Calculated properties

BaRhTeO6 (P312), (11-20) surface, 7.8 Å film / DFT (PBEsol) / N(E) within ~0.2 eV of EF: 0.219 states/eV per atom / spin polarization P close to the Fermi level: -88.26 % / maximum atom-resolved spin moment: 0.566 Bohr magnetons